[rev-vdW-DF2] atomic O adlayer on the Al/Ru-terminated RuAl(110) surface, 10.5 × 10¹⁴ O atoms/cm² (remark: this method missed its lab check on pure metals): mean E_ads per O from H2O(g) with release of H2(g), negative for exothermic adsorption = -0.72 eV